Computed values

crystal & symmetry & method & remark & ΔH$_f$ [eV/atom] & experiment \\
\hline
Y$_3$MoO$_6$ (yttrium molybdenum oxide) & R$\bar{3}$ & PBEsol & - & -3.1 & - \\
BaPdSb$_2$ (barium palladium antimonide) & Cmcm & PBEsol & - & -0.8 & - \\
Ca2LaAl9 & R-3m & PET-OMat-S (machine-learned potential) & - & -0.3 & - \\
intermetallic TaMoW$_3$ & I4mm & r2SCAN & - & -0.1 & - \\
Cd$_2$Si$_2$AsN$_3$ & C2 & HSE06 & doubtful: it includes the strain energy of another functional's geometry & -0.4 & - \\
intermetallic MgTiCuZn & F$\bar{4}$3m & HSE06 & doubtful: it includes the strain energy of another functional's geometry & -0.1 & - \\
Na$_2$CdSnSe$_3$S & P1 & LDA & doubtful: it includes the strain energy of another functional's geometry & -0.7 & - \\
TaTiSi (tantalum titanium silicide) & P$\bar{6}$2m & BLYP & - & -0.4 & - \\
Mn2PtGe & P4/mmm & SevenNet-0 (machine-learned potential) & - & -0.2 & - \\
intermetallic Ta$_4$CuGa & I422 & LDA & doubtful: it includes the strain energy of another functional's geometry & -0.1 & - \\
Ge7Sn3 & Imm2 & PET-MAD-S 1.6 (machine-learned potential) & - & 0.0 & - \\
YIn$_2$ScO$_6$ (yttrium indium scandium oxide) & P1 & SevenNet-0 (machine-learned potential) & - & -2.6 & - \\
Mo$_5$As$_2$P$_3$ & P$\bar{6}$m2 & PET-OMat-S (machine-learned potential) & - & -0.5 & - \\
Cu$_2$GaAlSe$_4$ (copper gallium aluminum selenide) & I$\bar{4}$2m & vdW-DF-cx & - & -0.5 & - \\
Cs4BeAs2 & R-3m & r2SCAN & - & -0.6 & - \\
intermetallic AlPt$_2$Ga & I4/mmm & HSE06 & doubtful: it includes the strain energy of another functional's geometry & -0.9 & - \\
Cs2SrMnI6 & Fm-3m & PBEsol & - & -1.4 & - \\
As2S5 & Fdd2 & PET-MAD-S 1.6 (machine-learned potential) & - & -0.1 & As2S5 (amorphous): formation enthalpy = -34.76 kcal/mol (298 K) \\
La4Ni3PtBi4 & P-43m & r2SCAN & - & -0.9 & - \\
LaCuGa2Al & Imm2 & PBEsol & - & -0.6 & - \\
LiSrAs & P4/nmm & PET-OMat-S (machine-learned potential) & - & -1.0 & - \\
In$_2$Al$_5$P$_3$Sb$_4$ & R3m & r2SCAN & - & -0.3 & - \\
TiRuCu & I4mm & PET-MAD-S 1.6 (machine-learned potential) & - & -0.3 & - \\
CsKScInCl$_6$ & R3 & r2SCAN+rVV10 & - & -2.2 & - \\
Mg$_2$CdZnO$_4$ (magnesium cadmium zinc oxide) & R$\bar{3}$m & r2SCAN & - & -2.2 & - \\
Pb$_2$Sb$_2$O$_4$BrCl & Amm2 & BEEF-vdW & - & -1.4 & - \\
Sb$_2$AlP$_2$As & P$\bar{3}$m1 & HSE06 & - & 0.0 & - \\
Sc$_2$InN (scandium indium nitride) & R$\bar{3}$m & SevenNet-0 (machine-learned potential) & - & -1.3 & - \\
CsYTe$_2$ (cesium yttrium telluride) & P$\bar{3}$m1 & r2SCAN & - & -1.7 & - \\
HfTi2V6Mn3 & Immm & HSE06 & - & 0.3 & - \\
In$_2$Sb$_2$S$_3$Se$_3$ & R3m & LDA & doubtful: it includes the strain energy of another functional's geometry & -0.4 & - \\
intermetallic LaScZn$_2$ & P4/mmm & LDA & doubtful: it includes the strain energy of another functional's geometry & -0.3 & - \\